Simulation summary

r²SCAN+rVV10 run on amorphous SiO₂ with 4.1 OH/nm², reaction C4H12NSi* + H2 → C4H13NSi + H* at a full inhibitor layer of bis(dimethylamino)dimethylsilane (bound by SiMe2(NMe2)2 + H* → SiC4H12N* + C2H7N; 2.1 per nm²), 1.45 nm² surface unit cell (remark: one patch of a glass that a learned potential made; the slab has a lower form) finished: Bader charge of the reacting O atom at the transition state = -1.55 e, Bader charge of the reacting Si atom at the transition state = 2.97 e